First-principles data

According to DFT (r2SCAN), copper at an interstitial site in B-diniobium pentoxide (remark: the spin is unsure; a lower state may be missing) has a local moment on the Cu atom (charge +3, in its PAW sphere) of 0.94 μB and a local moment on the Cu atom (charge +2, in its PAW sphere) of 0.64 μB.